Experimentally, unstrained HfSiO4 (amorphous) has a band gap of 6.0 eV. AM05 predicts that HfSiO4 [I41/amd] (-0.5% uniaxial strain along [001]) has a calculated bandgap of 5.39 eV.
MVS gives KRb2Ag3O6 [C2/m] (ordered C2/m structure with 33% unlike-atom pairs) a calculated bandgap of 0.94 eV.
MS-PBEl gives Ag3VF7 [Cm] a calculated bandgap of 0.00 eV.
GGA-PBEsol predicts that Eu2YAl6Ge6 [P-31m] has a calculated bandgap of 0.00 eV.
r2SCAN meta-GGA predicts that V2Al [I4/mcm] has a calculated bandgap of 0.00 eV.
PBEsol+DMFT gives Sc2FeIr2CoAl2 [P-4m2] a calculated bandgap of 0.00 eV.
DFT-LDA gives TaNb5P6 [Amm2] (-2% biaxial strain in the (100) plane) a calculated bandgap of 0.00 eV.
HSE06@PBE predicts that AgBiF4 [Pmn2_1] has a calculated bandgap of 4.01 eV.